Simulation summary

CoTiNi2N in P4/mmm, on the lattice of CoPtNi2N by MACE-MPA-0 (machine-learned potential) -> highest zone-centre vibration of the computed cell 523.0 cm⁻¹
Al₄SeS₅ in #1 by HSE06 hybrid DFT -> highest zone-centre vibration of the computed cell 509.0 cm⁻¹, energy of mixing from Al2Se3 and Al2S3 in the Cc structure 1.189 meV/atom
MnRb₂I₄ in #139, (001)-plane biaxial strain: -1.5% by DFT (PBEsol) -> highest zone-centre vibration of the computed cell 161.4 cm⁻¹, largest spin moment on one atom 4.318 μB, energy relative to the unstrained cell 1.700 meV/atom, mean in-plane stress, positive in tension -0.461 GPa
InGa2Al2N5 in Cm by r2SCAN meta-GGA -> highest zone-centre vibration of the computed cell 756.6 cm⁻¹, energy of mixing from Ga3Al2N5 and In3Al2N5 in the Imm2 structure 17.25 meV/atom